Calculated properties

compound, space group, system, theory, remark, result
reaction Ir(cod)(Cp)* → Ir(cyclo[CCH2CH2CHCHCH2CH2CH])(Cp)* + H* on Ir(211) precovered with 7.7 CO per nm², -, "1.82 nm² cell, cod: 1,5-cyclooctadiene", r²SCAN+rVV10//rev-vdW-DF2, the same calculation in rev-vdW-DF2 missed its lab check on clean surfaces' barriers, "forward barrier Ea,fwd, referenced to the adsorbed reactant 0.63 eV"
NbC, Fm-3m, Ta interstitial migration, DFT-r2SCAN, -, Bader charge on Ta at the saddle point 1.32 e; magnetic moment of Ta at the transition state 0 μB; relaxation volume ΔV_rel at the transition state 28.3 Å³; minimum Ta-C distance at the transition state 2.02 Å; minimum Ta-Nb distance at the transition state 2.34 Å
pristine Co(0001), -, "ordered monolayer of the carboxylic acid C12H24O3 (R-COOH → RCOO* + ½ H2, R = 11-hydroxyundecyl), 4.76 molecules per nm², 1 per cell", rev-vdW-DF2, this kind of calculation missed its lab check; such tilts were far too large, inclination of the molecular tails to the surface normal 34 degrees
neutral complex [Co(SO₄)(OH)(H₂O)₄] in water, -, "octahedral, singlet, ligand bound by 1 sulfuryl O; ligand, in any protonation state: sulfate", B3LYP-D4/C-PCM with 12 explicit outer waters, -, "mean r(Co–O) to the ligand's sulfuryl O 1.922 Å; mean Co–OH bond distance 1.866 Å; mean Co–O(H2O) bond length 1.944 Å; hydrogen-bond number NHB (donor: solute, acceptor: outer waters) 6; nHB accepted from outer-shell waters 7"
amorphous Al₂O₃ with a surface OH density of 7.2 nm⁻², -, "surface O atom (bonded to H and 2 Al; donating an H bond to O; 2.5 Å below the adsorbate-free surface's top heavy atom) beside intact adsorbed W(CO)6, coverage 0.90 per nm²", r²SCAN on r²SCAN+rVV10 geometries, "one small patch, and a learned potential made the glass; the surface is metastable, as it has a lower form; a bond of the surface opens", "Bader charge on O in the ground state -1.57 e; O Bader charge (core-hole state, incl. hole charge) -0.90 e"
beta-Si₃N₄, -, "Si_N–Mg_Si, on the N site with 3 Si neighbours at a mean 1.73 Å, net spin 1 μB at charge 0 and 0 μB at charge -1, in a metastable form at charge 0", DD-r²SCAN, it has rearranged away from the named sites; such values missed their lab check, PL band width W(0 K) for electron capture by the 0 state 0.52 eV; luminescence band width at 0 K for capture of a hole by the defect with charge -1 0.53 eV
N vacancy near the pseudomorphic Al₀.₅Ga₀.₅N/GaN(0001) interface, -, "6.0 Å into the Al0.5Ga0.5N from interface 1, the Ga face, (0001), of GaN against Al0.5Ga0.5N, at a site bonded to 2 Al + 2 Ga", DFT-HSE06, one site in one model; one charge is only metastable; this method missed its lab check, "ε(0/-1) − E_VBM, Al₀.₅Ga₀.₅N 3.89 eV; thermodynamic transition level (0/-1), energy below the conduction band edge of Al₀.₅Ga₀.₅N 0.26 eV"
amorphous In-Ga-Zn oxide (In:Ga:Zn = 1:1:4), -, "In atom (with a share of the trapped electrons; neighbours O at 2.17, 2.28, 2.29 and 2.44 Å; H at 2.02 Å; nearest metal In at 2.80 Å; 2.02 Å from the defect) at an O vacancy with one H 3.6 Å away (charge -1; as H on metal; the missing O was bonded to 2 In and 2 Zn; the metals nearest to the vacant site are In at 1.8 Å, In at 2.1 Å, Zn at 2.3 Å, Zn at 2.4 Å and In at 3.5 Å)", DFT-r2SCAN, "such values missed their lab check, which had only other elements; a learned potential made the glass; it may ionize in a larger cell; metals trap two of the electrons, and in HSE06 such forms are almost never as stable as charge +1", ¹¹⁵In quadrupolar coupling constant C_Q -175 MHz; asymmetry ηQ of the quadrupole coupling tensor 0.75
Al₂O₃ on InGaZnO₄ (both amorphous), -, "O vacancy with added N (charge +4; spin moment 1 μB; 1.5 Å into the amorphous Al2O3 from the interface; nearest its centre are N at 0.0 Å, O at 1.3 Å and O at 1.3 Å) in a stack", PBEsol on HSE06 geometries, atoms' shifts narrowly missed their lab check; one small model of the interface; includes a wider rearrangement of the stack; an unsure alignment; atoms move off their sites, initial-state O 1s XPS shift produced by the defect at a single atomic site 3.4 Å from its center -0.55 eV; initial-state Al 2p XPS shift produced by the defect at a single atomic site 3.5 Å from its center 0.51 eV; initial-state O 1s XPS shift produced by the defect at a single atomic site 3.5 Å from its center 0.60 eV
O vacancy near the interface of orthorhombic HfO₂(100) on amorphous SiO₂, -, "2.1 Å into the amorphous SiO2 from interface 2, at a site bonded to 2 Si", DFT-HSE06, one site in one model; shallow levels aren't counted, stable charge state with the Fermi level at the VBM of orthorhombic HfO₂ 2 e; most stable charge state for EF at the conduction band minimum of orthorhombic HfO₂ 0.00 e
CdTe (F-43m) with Cl on 1.56% of the Te sites (2.3×10²⁰ cm⁻³), -, "periodic array of neutral dopants, at the undoped r2SCAN+rVV10 lattice, site symmetry -43m", DFT-r2SCAN, not checked against measurements, ⟨dNN⟩ around Cl 2.852 Å; displacement of the Cl atom from its ideal lattice site 0.00 Å; average nearest-neighbor distance of the replaced atom in the undoped crystal 2.822 Å
the reaction SiH3CH3* → CH3* + SiH3* on Si-terminated tetragonal MoSi2(112) precovered with 16.9 Si per nm², -, 1.24 nm² cell, harmonic transition-state theory on RPBE//rev-vdW-DF2, "the layer has a lower arrangement that the search missed; the surface itself rearranges; counts from the reactant's rearranged layer; the top may be too high, as its layer is in a higher form than the reactant's", log10 of the reaction probability per gas-surface collision at 300 °C -18.8
clean (100) facet of the cubic polymorph of TaN (distorted structure), -, "surface Ta atom (bonded to 5 N, and to O of the adsorbate; 0.5 Å below the adsorbate-free surface's top heavy atom) beside reacted SOCl2 (split into OS (on Ta) and 2 × Cl (on Ta)), coverage 0.65 per nm²", r²SCAN ΔSCF on r²SCAN+rVV10 geometries, "its lab check passed, but had no case like this; the thin slab distorts; the surface is metastable, as it has a lower form; the slab is probably too thin, so it may be 0.4 eV off; other products may be lower", Ta 4f7/2 core-level shift with respect to the substrate line 0.10 eV; initial-state term of ΔEB(Ta 4f7/2) relative to the substrate line -0.04 eV; Ta 4f7/2 core-level shift from the substrate line (final-state part only) 0.14 eV
(CH₃)₃CNH₂* → CH₃C(CH₂)(CH₃)NH₂* + H* on Mo(110) already carrying 2.9 × 10¹⁴ (CH₃)₃CN/cm², -, 1.75 nm² cell, optB88-vdW//rev-vdW-DF2, the same calculation in rev-vdW-DF2 missed its lab check on clean surfaces' barriers, "forward barrier Ea,fwd, referenced to the adsorbed reactant 0.91 eV; ETS relative to the gas-phase reactant 0.33 eV"
"amorphous mixed oxide of indium, gallium and zinc in the atomic proportions 1:4:1", -, "O atom (bonded to 3 Ga; 2.82 Å from the defect) at an O vacancy (charge 0; the missing O was bonded to 2 Ga and 1 Zn; nearest metals Ga at 1.5 Å, Ga at 1.6 Å, Zn at 2.7 Å, Ga at 3.0 Å and Ga at 3.5 Å)", LAK on r²SCAN geometries, such values missed their lab check; a learned potential made the glass, electric quadrupole coupling constant C_Q of the O-17 nucleus 5.85 MHz
wurtzite AlN, -, "Pd_Al center, charge 0, spin 3/2, about C3v symmetry, nucleus: N with 4 Al at 1.88 to 1.90 Å, 4.8 Å from the atom with the most spin, mean of 6 alike", DFT-HSE06, -, smallest-magnitude principal value of the ¹⁴N hyperfine tensor 0.40 MHz; nitrogen-14 hyperfine interaction tensor eigenvalue with the middle absolute value 0.41 MHz; ¹⁴N hyperfine A-tensor eigenvalue with the largest absolute value 1.34 MHz; core-polarization contribution to the ¹⁴N isotropic hyperfine coupling constant -0.26 MHz